Computed values

A surface Pt atom (bonded to 9 Pt, and to Si of the adsorbate; 0.2 Å above the adsorbate-free surface's top heavy atom) beside reacted SiMe3(NHSiMe3) (split into C5H16NSi2 (on Pt) and CH3 (on Pt)) on bare Pt(111) (coverage 0.94 per nm²) was studied in r2SCAN+rVV10 (remark: other products may be lower), where its shortest Pt–Pt bond length equals 2.76 Å, its largest bonded Pt–Pt distance equals 2.90 Å and its Pt–Si(ads) bond length equals 2.30 Å.